Calculated properties

1. ideal β-cristobalite germanium(IV) oxide in Fd-3m: DFT-PBEsol theoretical VBM–CBM gap 2.52 eV; vs experiment: GeO2 (rutile, P42/mnm): optical gap = 5.35 eV (direct-allowed transition)
2. tantalum niobium silicide TaNbSi in P3m1: DFT-PBE theoretical VBM–CBM gap 0.00 eV
3. Ni-Fe compound NiFe in P-6m2: RPBE theoretical VBM–CBM gap 0.00 eV
4. Bi3SbTe6 in Pm, free-standing 2D crystal, 2 layers: HSE06@PBE theoretical VBM–CBM gap 0.94 eV
5. Zn2PI in P3m1, (11-20) surface plane, 4.0 Å film: HSE06@PBE theoretical VBM–CBM gap 3.71 eV
6. MgCdTe2 in P3m1, (11-20) surface, 4.6 Å film: PBE0@PBE theoretical VBM–CBM gap 4.06 eV
7. SiGe2N4 in P2_1/m, (010) surface plane, 4.5 Å film: PBE0@PBE theoretical VBM–CBM gap 2.50 eV
8. lithium aluminum gallium oxide Li4Al3GaO8 in C2: HSE06@PBE theoretical VBM–CBM gap 5.83 eV
9. strontium diiodide in Pnma, (100) surface plane, 6.3 Å film: HSE06@PBE theoretical VBM–CBM gap 4.91 eV
10. Cs2PtH3F3 in Fmm2, (110) surface plane, 9.3 Å film: DFT-HSE06 theoretical VBM–CBM gap 3.92 eV
11. yttrium gallium aluminum nitride YGaAlN3 in P2_1: HSE06@PBE theoretical VBM–CBM gap 3.79 eV
12. indium gallium phosphide InGaP2 in Pmn2_1, (100) surface plane, 6.0 Å film: HSE06@PBE theoretical VBM–CBM gap 1.17 eV; vs experiment: bulk InGaP2 (phase not stated): band gap = 1.86 eV (lattice-matched to GaAs; varies with ordering)